First-principles data

formula; symmetry; system; method; result
SnTeS; P2_1/c, #14; -; r2SCAN+rVV10; mean atomic volume 33 Å³ per atom
Cu2ZnSiTeS3; Cm, #8; temperature: 300; Boltzmann equation in the hybrid HSE06; "mean phonon thermal conductivity at 300 K from Boltzmann transport with the HSE06 hybrid functional 4.70 W/mK; HSE06-BTE phonon thermal conductivity at 300 K, minimised over all directions 4.27 W/mK; anisotropy factor κ_lat(max)/κ_lat(min) at T = 300 K from the BTE with the HSE06 hybrid functional 1.24; avg. phonon linewidth/frequency (300 K, BTE, HSE06) 3.15 %; wave-like tunneling fraction of κL at 300 K from the Boltzmann transport equation with HSE06 2.10 %"
Cd4BeTe5; Imm2, #44; -; r2SCAN+rVV10; K0 45 GPa
Ga2SbP; I-42d, #122; -; Boltzmann equation in r2SCAN; "off-diagonal share of the lattice thermal conductivity at 300 K from r2SCAN Boltzmann transport 0.46 %; anisotropy factor κ_lat(max)/κ_lat(min) at T = 300 K from the BTE with the r2SCAN meta-GGA 1.14; minimum over directions of the lattice thermal conductivity κl at 300 K from r2SCAN Boltzmann transport 25.79 W/mK; mean ratio of phonon line width to phonon frequency at 300 K (DFT-BTE, r2SCAN) 0.50 %; r2SCAN BTE lattice thermal conductivity at 300 K, averaged over x, y and z 28.13 W/mK"